Task: estimate the PBEsol result for the band of the torsion of OH bonded to Hf (mixed with the motion of the slab's own bonds; one mode per cell) at the reacting site after the step O-Hf(C5H5)2Cl* + H2O → O-Hf(C5H5)2(OH)* + HCl (earlier: HfCp2Cl2 binds at O-H and loses Cl as HCl) on α-cristobalite SiO2(101) with 4.9 single silanols per nm² (1.6 nm² cell) (remark: such values missed their lab check in r2SCAN+rVV10; another conformer than in r2SCAN+rVV10; the product may have lower forms; less sure, as it couples to atoms that were held).
Answer: harmonic frequency ω 584 cm-1